Computed values

According to vdW-DF-cx, orthorhombic HfGeO4 (#65) (+3% biaxial strain in the (001) plane) has an E_strain of 22.32 meV per atom and an avg. in-plane stress (+ = tension) of 10.61 GPa.
At the vdW-DF3-opt2 level, tetragonal CaCuTeF (#129) (+0.75% biaxial strain in the (001) plane) shows an E_strain of 0.435 meV per atom and an avg. in-plane stress (+ = tension) of 0.675 GPa.
According to PBEsol, trigonal YScGaN3 (#156) (+1.5% uniaxial strain along [1-100], other dimensions held) has an E_strain of 2.663 meV per atom and a uniaxial stress (tension positive) of 4.963 GPa.
At the r2SCAN level, RbCdCl3 (P63/mmc) (-0.75% biaxial strain in the (10-10) plane) shows an E_strain of 0.387 meV per atom and an avg. in-plane stress (+ = tension) of -0.288 GPa.
At the PET-OMat-S (machine-learned potential) level, delafossite AgInO2 (#166) (-1.2% uniaxial strain along [1-100]) shows an E_strain of 0.850 meV per atom and a uniaxial stress (tension positive) of -1.468 GPa.
According to r2SCAN, rhombohedral Ge3Si7 (#160) (+1.5% biaxial strain in the (0001) plane) has an E_strain of 6.203 meV per atom and an avg. in-plane stress (+ = tension) of 3.096 GPa.
At the r2SCAN level, orthorhombic GeSi2 (#74) (-2% biaxial strain in the (001) plane) shows an E_strain of 9.500 meV per atom and an avg. in-plane stress (+ = tension) of -3.654 GPa.
According to EAM (force field), tetragonal WMo8 (#139) (+2.4% biaxial strain in the (100) plane) has an E_strain of 27.99 meV per atom and an avg. in-plane stress (+ = tension) of 11.55 GPa.
According to MACE-MPA-0+D3(BJ) (machine-learned potential), triclinic AlIn3P2AsSb (#1) (+2% uniaxial strain along [010]) has an E_strain of 1.477 meV per atom and a uniaxial stress (tension positive) of 0.901 GPa.
According to PET-MAD-S 1.6+D3(BJ) (machine-learned potential), tetragonal CdZnGeSe4 (#82) (+1.2% uniaxial strain along [100]) has an E_strain of 0.449 meV per atom and a uniaxial stress (tension positive) of 0.432 GPa.
At the PBEsol level, chalcopyrite ZnSiP2 (#122) (-2% uniaxial strain along [110]) shows an E_strain of 3.424 meV per atom and a uniaxial stress (tension positive) of -2.957 GPa.
At the EAM (force field) level, monoclinic Mg3Pd6Ag2Au (#12) (+1.6% biaxial strain in the (001) plane, other dimensions held) (remark: doubtful: it relaxed to a cell whose proportions differ from the given one's by over 8%) shows an E_strain of 6.324 meV per atom and an avg. in-plane stress (+ = tension) of 3.615 GPa.
According to N12, tetragonal SnSiO4 (#82) (-3.6% uniaxial strain along [100]) has an E_strain of 3.681 meV per atom and a uniaxial stress (tension positive) of -1.378 GPa.
At the MS2 level, zinc-blende GaAs (#216) (+3.6% uniaxial strain along [111], other dimensions held) shows an E_strain of 13.26 meV per atom and a uniaxial stress (tension positive) of 4.983 GPa.
According to LDA, monoclinic HfSnPt2Se8 (#10) (+1.2% uniaxial strain along [100]) has an E_strain of 0.812 meV per atom and a uniaxial stress (tension positive) of 1.003 GPa.
According to SevenNet-l3i5 (machine-learned potential), rhombohedral Ta2CoAl3 (#166) (+1% uniaxial strain along [11-20]) has an E_strain of 0.839 meV per atom and a uniaxial stress (tension positive) of 1.806 GPa.